crystal & space group & system & method & remark & VBM depth below vacuum [eV] \\
\hline
monoclinic Mg$_{2}$ZrO$_{4}$ & C2/m, no. 12 & (0 1 0)-oriented surface, 5.0 Å film & DFT-PBEsol & - & 3.83 \\
rhombohedral MgHg$_{2}$Zn$_{2}$Te$_{5}$ & R3m, no. 160 & (11$\bar{2}$0)-oriented surface, 6.7 Å film & DFT-r2SCAN & - & 5.40 \\
ZnAlSbTe & R3m & (11-20) surface, 6.5 Å film & DFT-HSE06 & - & 5.51 \\
BaMgBiF & P4/nmm & (100) surface, 7.0 Å film & DFT-HSE06 & - & 3.48 \\
KNaZnSe$_{2}$ & - & (001) thin film, about 8 Å thick (on the ordered crystal's own axes) & DFT (LDA) & - & 4.84 \\
trigonal EuAl$_{2}$Ge$_{2}$ & P$\bar{3}$m1, no. 164 & (11$\bar{2}$0)-oriented surface, 8.4 Å film & DFT-HSE06 & - & 3.61 \\
double perovskite Cs$_{2}$AgAuCl$_{6}$ & I4/mmm, no. 139 & (1 0 0)-oriented surface, 7.2 Å film & DFT-HSE06 & - & 7.14 \\
Pb2CdO2Cl2 & C2/m & sheet, 2 layers & DFT-HSE06 & - & 6.44 \\
W3Mo2S6Se4 & Cm & sheet, 1 layer & HISS & - & 6.10 \\
In4PSb3 & R3m & (11-20) surface, 4.5 Å film & r²SCAN+D3(BJ) & - & 5.15 \\
In2Ga3AsSb4 & R3m & (11-20) surface, 6.6 Å film & r²SCAN+D3(BJ) & - & 4.89 \\
hexagonal BaPtTe & P6$_{3}$/mmc, no. 194 & (11$\bar{2}$0)-oriented surface, 9.2 Å film & DFT-HSE06 & - & 3.24 \\
tetragonal K$_{2}$OsO$_{2}$Cl$_{4}$ & I4/mmm, no. 139 & (1 0 1)-oriented surface, 5.4 Å film & DFT (LDA) & - & 6.07 \\
rhombohedral MgAgCl$_{3}$ & R$\bar{3}$, no. 148 & (11$\bar{2}$0)-oriented surface, 6.5 Å film & DFT-r2SCAN & - & 7.27 \\
hexagonal Cs$_{3}$AuO & P6$_{3}$/mmc, no. 194 & (10$\bar{1}$0)-oriented surface, 13.4 Å film & vdW-DF3-opt1 & - & 3.19 \\
monoclinic ordered SrS$_{0.8}$Se$_{0.2}$ & C2/m, no. 12 & (1 0 0)-oriented surface, 6.1 Å film & r²SCAN+D3(BJ)-ATM & - & 3.59 \\
SrMnZrN3 & - & (110) film, about 9 Å thick (on the ordered crystal's own axes), with Pb for the outermost Sr & HISS & doubtful & 3.81 \\
ScTaCo2Bi2 & Pmn21 & (100) surface, 4.3 Å film & HISS+SOC & - & 4.33 \\
rhombohedral HgZn$_{2}$S$_{2}$Se & R3m, no. 160 & (11$\bar{2}$0)-oriented surface, 3.9 Å film & r²SCAN+D3(BJ) & - & 6.26 \\
tetragonal BaBiS$_{2}$F & P4/nmm, no. 129 & (1 0 0)-oriented surface, 8.4 Å film & DFT-r2SCAN & - & 5.22 \\
Mg2HfO4 & C2/m & (010) surface, 8.2 Å film & DFT-PBEsol & - & 4.40 \\
orthorhombic ordered In$_{0.5}$Ga$_{0.5}$As & Pmc2$_{1}$, no. 26 & (0 1 0)-oriented surface, 21.6 Å film & r²SCAN+D3(BJ) & - & 4.91 \\
tetragonal CdCN$_{2}$ & I$\bar{4}$2d, no. 122 & (1 1 0)-oriented surface, 13.8 Å film & DFT-PBEsol & - & 5.98 \\
ZnPS$_{3}$ & - & neutral S vacancy (site 2 of 3) in a sheet, 30-atom cell & DFT-PBEsol & doubtful & 6.37 \\